{"formula": "Mg2SeS", "sg": "R-3m", "case": "(10-14) surface, ending in Mg2SeS over Mg2SeS", "xc": "DFT-r2SCAN", "mean of the two principal surface stresses (tension positive) [N/m]": 1.6}
{"formula": "Tl₂CS₃", "sg": "C2/c", "case": "(11-1) slab, terminated by S over TlS", "xc": "r2SCAN+rVV10", "mean of the two principal surface stresses (tension positive) [N/m]": 0.2}
{"formula": "Co₄Ga₃Ge", "sg": "P4/mmm", "case": "(110) slab, terminated by Co₄Ga₃Ge over Co₄Ga₃Ge", "xc": "DFT-r2SCAN", "mean of the two principal surface stresses (tension positive) [N/m]": 3.8}
{"formula": "MgCdTe₂", "sg": "Pmc2₁", "case": "(010) slab, terminated by CdTe over MgTe", "xc": "r2SCAN+rVV10", "mean of the two principal surface stresses (tension positive) [N/m]": 0.2}
{"formula": "BaSn", "sg": "Cmcm", "case": "(001) slab, terminated by BaSn over BaSn", "xc": "DFT-r2SCAN", "mean of the two principal surface stresses (tension positive) [N/m]": 1.0}
{"formula": "L12 ScGa₃", "case": "(110) slab, terminated by half a layer of Ga over ScGa", "xc": "DFT-r2SCAN", "mean of the two principal surface stresses (tension positive) [N/m]": 1.3}
{"formula": "MoMn2B4", "sg": "Immm", "case": "(011) surface, ending in half a plane of Mo over Mn", "xc": "DFT-r2SCAN", "mean of the two principal surface stresses (tension positive) [N/m]": 0.8}
{"formula": "PdAuSe₄", "sg": "P2/m", "case": "(10-1) slab, terminated by half a layer of Pd over Se", "xc": "DFT-r2SCAN", "mean of the two principal surface stresses (tension positive) [N/m]": -0.3}
{"formula": "LuFe2Si2", "sg": "I4/mmm", "case": "(101) surface, ending in half a plane of Lu over Fe", "xc": "DFT-r2SCAN", "mean of the two principal surface stresses (tension positive) [N/m]": -0.1}
{"formula": "KSn2Cl5", "sg": "I4/mcm", "case": "(001) surface, ending in half a plane of Sn2Cl over 2 Cl", "xc": "r2SCAN+rVV10", "mean of the two principal surface stresses (tension positive) [N/m]": 0.4}
{"formula": "NiIr", "sg": "I41/amd", "case": "(112) surface, ending in NiIr over NiIr", "xc": "DFT-r2SCAN", "mean of the two principal surface stresses (tension positive) [N/m]": 3.3}
{"formula": "Hf₃Si", "sg": "I4/mmm", "case": "(112) slab, terminated by Hf₃Si over Hf₃Si", "xc": "DFT-r2SCAN", "mean of the two principal surface stresses (tension positive) [N/m]": 2.2}